DFT results

## Mn-Ni-Sn compound MnNiSn (P63/mmc), (11-20)-oriented surface, 8.6 Å thick
HSE06 hybrid DFT results
calculated band gap: 0.00 eV

## Os3O6Br5Cl (Fmm2)
vdW-DF-cx results
remark: doubtful: the average over energy may be far from the value at the Fermi level itself, and can even change the other way
density of states N(E) averaged over approximately EF ± 0.4 eV: 0.680 states/eV per atom

## Ni-In-Bi compound NiIn6Bi2 (P-62m)
r2SCAN+rVV10 results
E_f: -0.01 eV atom⁻¹

## Ge3Si7C2 (Cm), point defect S_C (next to 2 Ge and 2 Si), 1 out of 6
MN12-SX results
density of states N(E) averaged over approximately EF ± 0.4 eV: 0.094 states/eV per atom

## TiSiNbGe3 (C2), neutral Ge vacancy (next to 6 Ge, 2 Nb, 3 Si and 3 Ti), 36-atom cell, from the pure elements
HSE06 hybrid DFT results
remark: doubtful: it includes the strain energy of another functional's geometry
ΔEf: 1.53 eV

## Tl2MnSiSe4 (I-42m), point defect Tl_Si×, cell size N_atoms = 32
PBEsol+DMFT results
remark: not the ground state
highest long-lived on-site d-electron moment in the paramagnetic (PM) phase: 4.718 μ_B
maximum equal-time d-shell moment: 4.750 μ_B

## Ti6CuTeSe (P-6)
SG4 results
E_f: -0.53 eV atom⁻¹

## graphite (C) (P63/mmc), point defect Co_C (site 1 of 2), with 6.25% cobalt
PBEsol+DMFT results
highest long-lived on-site d-electron moment in the paramagnetic (PM) phase: 0.316 μ_B
maximum equal-time d-shell moment: 1.419 μ_B

## Nb5SnGe2 (Fmmm), neutral Ge vacancy (site 1 of 2), 32-atom cell
HSE06 hybrid DFT results
density of states N(E) averaged over approximately EF ± 0.4 eV: 0.335 states/eV per atom

## thorium iron hydride (Th2Fe17H3) (R-3m)
GGA-PBEsol results
a-axis lattice constant: 8.434 Å
lattice constant c: 12.08 Å

## bismuth rhodium fluoride (BiRhF6) (R-3), point defect Co_Rh, 1 out of 4
GGA-PBEsol results
substitution energy E_sub: -0.86 eV

## tungsten molybdenum chromium nitride (W2MoCrN4) (P-6m2), (11-20)-oriented surface, 5.6 Å thick
HSEsol results
density of states N(E) averaged over approximately EF ± 0.2 eV: 0.250 states/eV per atom